DFT results

formula  case  theory  remark  result
an isolated pair of neutral Kr and Bi atoms  lowest electronic state found, positive if the Bi end is positive  scalar-relativistic r²SCAN  -  dipole at 0.8 Å internuclear separation -3.72 D; dipole at 0.9 Å internuclear separation -3.38 D; dipole at 1 Å internuclear separation -3.36 D; dipole at 1.1 Å internuclear separation -3.59 D; dipole at 1.2 Å internuclear separation -3.92 D; dipole at 1.3 Å internuclear separation -4.24 D
3-layer stack of GaS in AbbA BccB AbbA stacking  stacking listed bottom to top, anions in uppercase  DFT (LDA)  not checked against measurements  unit-cell parameter frozen at the single-layer value 3.532 Å; out-of-plane potential difference (top minus bottom, in vacuum) 0.0 mV; 2D sheet polarization normal to the plane (positive toward the top) 0.000 pC/m
oxygen atom at a regular site near the amorphous SiO2/amorphous InGaZnO4 interface, structural model 2  4.2 Å into the amorphous InGaZnO4 from interface 1, total charge +1, reaction: O-H → H on another O, sought towards the channel's middle  HISS + transition-state theory with a kT/h prefactor  one path at one site in one model; an end point may not be fully relaxed; more than one step, with one saddle converged; not checked against measurements  log10 k_f (k_f in s⁻¹, ZPE-corrected) at 125 °C 9.6; log10 k_f (k_f in s⁻¹, ZPE-corrected) at 400 °C 11.2; log10 k_r (s⁻¹, ZPE-corrected, T = 125 °C) -0.1; log10 k_r (s⁻¹, ZPE-corrected, T = 400 °C) 5.5
O vacancy occupied by two H in amorphous In-Ga-Zn oxide with In:Ga:Zn = 5:1:6  -  hybrid DFT (HSE06)  a learned potential made the glass; not checked against measurements; a larger cell would probably lower r2SCAN's barrier at some sites  standard deviation across sites of the minimum single-step activation energy for 2 M–H → M–H + OH (M = metal, q = 0) 0.23 eV; σ over sites of the lowest single-step E_a (2 M–H → H2, q = 0) 0.19 eV
aqueous Si(CH2SiH3)(OH)2-NHSiH3 + HF + H3O⁺ reaction (Si–N cleavage, SiCN cluster model)  3 additional explicit water molecules, 1 M preassociated etchant, associative pathway  PBE0-D3(BJ)/SMD//B3LYP-D4  this method missed its lab check; ωB97M-V's Si-N barriers are far below those from measured etch rates  effective activation Gibbs energy at 25 °C (maximum rise above the lowest preceding minimum, reactants included) 28.0 kJ/mol; log₁₀(k_TST/s⁻¹) per bond (25 °C, [preassociated etchant] = 1 M) 7.9
amorphous Ga2O3  O atom (of a hydroxyl; neighbours Ga at 1.88 Å (which has 4 O), Ga at 1.99 Å (5 O); H at 0.983 Å; 0.98 Å from the defect) at interstitial H (charge +1; as a hydroxyl; nearest metals Ga at 2.4 Å, Ga at 2.5 Å, Ga at 2.7 Å, Ga at 3.1 Å and Ga at 3.3 Å)  LAK ΔSCF on r²SCAN geometries  a learned potential made the glass; includes a lasting rearrangement of the glass; without the cell's charged background, about 0.2 eV higher per unit of positive charge  core-electron binding energy shift ΔCEBE of O 1s from the O mean in the defect-free film 1.37 eV
amorphous In-Ga-Zn-O (In:Ga:Zn = 10:1:1)  In atom (bonded to 5 O; 3.79 Å from the defect) at an O vacancy holding one H (charge -1; as H on metal; the missing O was bonded to 3 In; nearest metals In at 2.1 Å, In at 2.2 Å, In at 2.4 Å, Ga at 2.9 Å and In at 3.5 Å)  DFT (r2SCAN)  such values missed their lab check, which had only other elements; a learned potential made the glass; it may ionize in a larger cell; metals trap two of the electrons, and in HSE06 such forms are almost never as stable as charge +1; includes a lasting rearrangement of the glass  C_Q (e²qQ/h) of ¹¹⁵In 223 MHz; EFG asymmetry parameter η 0.48
hexagonal wurtzite AlN with compensating cation and N vacancies at sublattice site fractions of 2.08% and 2.08% respectively  unstressed, Al47N47 simulation cell, collective (uniform) polarization switching through a layered hexagonal intermediate structure  r²SCAN+rVV10  -  cell volume per cation at the saddle point 19.70 Å^3; axial ratio c/a at the transition state 1.305; computed bandgap (at the transition state) 1.61 eV